- SnRh2Sc3 (space group P4/mmm, #123), 119Sn Mössbauer spectrum: r²SCAN isomeric shift of Sn referred to CaSnO3 or SnO2 1.97 mm/s, quadrupolar splitting for Sn 1.42 mm/s, Vzz(Sn) -17.1 ×10²¹ V/m², EFG asymmetry parameter η at the Sn site 0.00